DFT results

With r²SCAN, we obtain for ScCoSi$_{2}$ (space group Immm) an average interband contribution to Im(ε) in the 800–2500 nm range of 27.
Calculations on Zr$_{5}$Ru$_{6}$Sb (space group Immm) with r²SCAN yield an average interband contribution to Im(ε) in the 800–2500 nm range of 28.
Calculations on La$_{2}$Ru$_{2}$I (space group P6$_{3}$/mmc) with r2SCAN+rVV10 yield an average interband contribution to Im(ε) in the 800–2500 nm range of 18.
With r²SCAN, we obtain for BaNiRhZn (space group R3m) an average interband contribution to Im(ε) in the 800–2500 nm range of 20.